DFT results

LAK with a full core hole on r2SCAN geometries predicts that an O atom (neighbours In at 2.09 Å (which has 5 O), In at 2.12 Å (5 O), In at 2.15 Å (4 O); 2.46 Å from the defect) at an O vacancy (charge 0; the missing O was bonded to 3 In; nearest metals In at 1.7 Å, In at 1.9 Å, In at 2.0 Å, Zn at 3.1 Å and Zn at 3.4 Å) in low-density non-crystalline InGaZnO<sub>4</sub> (mass density 4.75 g/cm³) (smeared by 1 eV, energy axis anchored to the peak position measured for ZnO) (remark: such values missed their lab check; a learned potential made the glass) has an O K-edge onset energy (σ = 0.25 Mb) of 530.21 eV, a spectral centroid E<sub>c</sub> of the oxygen K-edge absorption in the range 528 to 548 eV of 538.15 eV, an energy position of peak 1 of 4 in the O K-edge X-ray absorption near-edge structure of 531.5 eV, an energy of the 2nd of 4 maxima in the oxygen K-edge X-ray absorption spectrum of 534.5 eV, an O K-edge XANES peak position (peak 3 of 4) of 539.0 eV and a location of the 4th of 4 maxima in the O K-edge absorption cross-section of 540.9 eV. r2SCAN with half a core hole gives an O atom (neighbours Zn at 1.95 Å (which has 4 O), Zn at 2.04 Å (5 O), Zn at 2.05 Å (4 O), Zn at 2.11 Å (4 O); 1.92 Å from the defect) at an O vacancy (charge +2; the missing O was bonded to 4 Zn; nearest metals Zn at 1.9 Å, Zn at 2.0 Å, Zn at 2.1 Å, Zn at 2.5 Å and Zn at 2.9 Å) in amorphous InZnO_x (In/Zn = 1/5) (smeared by 1 eV, energy axis anchored to the peak position measured for ZnO) (remark: such values missed their lab check; a learned potential made the glass) an O K-edge onset energy (σ = 0.25 Mb) of 531.86 eV, a spectral centroid E<sub>c</sub> of the oxygen K-edge absorption in the range 528 to 548 eV of 538.38 eV, an energy position of peak 1 of 2 in the O K-edge X-ray absorption near-edge structure of 535.5 eV and an energy of the 2nd of 2 maxima in the oxygen K-edge X-ray absorption spectrum of 542.7 eV. LAK with a full core hole on r2SCAN geometries predicts that an O atom (neighbours Ga at 1.81 Å (which has 5 O), Ga at 1.91 Å (5 O), Zn at 1.94 Å (5 O)) in amorphous In-Ga-Zn oxide (In:Ga:Zn = 1:4:1) (defect-free, quenched sample 4, 1 eV broadening, energy scale calibrated to ZnO's measured peak) (remark: such values missed their lab check; a learned potential made the glass) has an O K-edge onset energy (σ = 0.25 Mb) of 532.57 eV, a spectral centroid E<sub>c</sub> of the oxygen K-edge absorption in the range 528 to 548 eV of 538.57 eV, an energy position of peak 1 of 3 in the O K-edge X-ray absorption near-edge structure of 533.8 eV, an energy of the 2nd of 3 maxima in the oxygen K-edge X-ray absorption spectrum of 537.6 eV and an O K-edge XANES peak position (peak 3 of 3) of 540.5 eV. r2SCAN with half a core hole gives an O atom (neighbours Ga at 1.84 Å (which has 4 O), Ga at 1.84 Å (5 O), In at 2.21 Å (6 O)) in amorphous InGaZnO_x (In/Ga/Zn molar ratio 2/3/1) (quenched sample no. 2, free of defects, convolved with a 1 eV broadening function, energies calibrated on the observed peak of ZnO) (remark: such values missed their lab check; a learned potential made the glass) an O K-edge onset energy (σ = 0.25 Mb) of 532.25 eV, a spectral centroid E<sub>c</sub> of the oxygen K-edge absorption in the range 528 to 548 eV of 539.15 eV, an energy position of peak 1 of 3 in the O K-edge X-ray absorption near-edge structure of 533.9 eV, an energy of the 2nd of 3 maxima in the oxygen K-edge X-ray absorption spectrum of 538.1 eV and an O K-edge XANES peak position (peak 3 of 3) of 540.8 eV. r2SCAN with half a core hole predicts that an O atom (neighbours Ga at 1.87 Å (which has 4 O), Ga at 1.88 Å (4 O), Ga at 1.91 Å (4 O)) in amorphous InGaO_x (In/Ga = 1/2) (quenched sample no. 5, free of defects, convolved with a 1 eV broadening function, energies calibrated on the observed peak of ZnO) (remark: such values missed their lab check; a learned potential made the glass) has an O K-edge onset energy (σ = 0.25 Mb) of 533.32 eV, a spectral centroid E<sub>c</sub> of the oxygen K-edge absorption in the range 528 to 548 eV of 539.14 eV, an energy position of peak 1 of 3 in the O K-edge X-ray absorption near-edge structure of 535.4 eV, an energy of the 2nd of 3 maxima in the oxygen K-edge X-ray absorption spectrum of 537.8 eV and an O K-edge XANES peak position (peak 3 of 3) of 539.0 eV. r2SCAN with half a core hole predicts that an O atom (neighbours Zn at 1.87 Å (which has 4 O), Zn at 1.97 Å (4 O), In at 2.03 Å (5 O); 3.18 Å from the defect) at an O vacancy (charge +2; the missing O was bonded to 2 In and 2 Zn; nearest metals In at 2.0 Å, In at 2.2 Å, Zn at 2.7 Å, Zn at 3.2 Å and Zn at 3.7 Å) in amorphous In-Ga-Zn oxide (In:Ga:Zn = 1:3:2) (1 eV broadening, energy scale calibrated to ZnO's measured peak) (remark: such values missed their lab check; a learned potential made the glass) has an O K-edge onset energy (σ = 0.25 Mb) of 531.11 eV, a spectral centroid E<sub>c</sub> of the oxygen K-edge absorption in the range 528 to 548 eV of 538.67 eV, an energy position of peak 1 of 3 in the O K-edge X-ray absorption near-edge structure of 533.9 eV, an energy of the 2nd of 3 maxima in the oxygen K-edge X-ray absorption spectrum of 538.0 eV and an O K-edge XANES peak position (peak 3 of 3) of 543.6 eV. r2SCAN with a full core hole gives the mean spectrum of 8 random O atoms in amorphous InZnO_x (In/Zn = 2/1) (quenched sample no. 4, free of defects, convolved with a 1 eV broadening function, energies calibrated on the observed peak of ZnO) (remark: such values missed their lab check; a learned potential made the glass) an O K-edge onset energy (σ = 0.25 Mb) of 531.54 eV, a spectral centroid E<sub>c</sub> of the oxygen K-edge absorption in the range 528 to 548 eV of 538.28 eV, an energy position of peak 1 of 2 in the O K-edge X-ray absorption near-edge structure of 533.4 eV and an energy of the 2nd of 2 maxima in the oxygen K-edge X-ray absorption spectrum of 537.9 eV. r2SCAN with half a core hole gives an O atom (neighbours In at 2.05 Å (which has 5 O), In at 2.06 Å (5 O), In at 2.28 Å (6 O)) in amorphous InGaZnO_x (In/Ga/Zn molar ratio 3/1/1) (quenched sample no. 5, free of defects, convolved with a 1 eV broadening function, energies calibrated on the observed peak of ZnO) (remark: such values missed their lab check; a learned potential made the glass) an O K-edge onset energy (σ = 0.25 Mb) of 530.97 eV, a spectral centroid E<sub>c</sub> of the oxygen K-edge absorption in the range 528 to 548 eV of 538.37 eV, an energy position of peak 1 of 3 in the O K-edge X-ray absorption near-edge structure of 533.4 eV, an energy of the 2nd of 3 maxima in the oxygen K-edge X-ray absorption spectrum of 537.6 eV and an O K-edge XANES peak position (peak 3 of 3) of 547.1 eV.